PBEsol predicts that RhCu [P63/mmc] (in the unit cell of CoCu) has a mean Fermi speed of 3.207 10⁵ m/s and a highest spin magnetic moment among all atomic sites of 0.000 Bohr magnetons.